Calculated properties

| Crystal | Symmetry | Functional | ρ [g/cm³] | Nearest-neighbor distance averaged over all atoms [Å] | Cell length a [Å] | c-axis lattice parameter [Å] | Average Sb-site bond length (4 nearest neighbors) [Å] |
|---|---|---|---|---|---|---|---|
| In₃Al₂NSb₄ | No. 160 | GGA-PBEsol | 5.246 | 2.554 | 4.297 | 53.42 | 2.713 |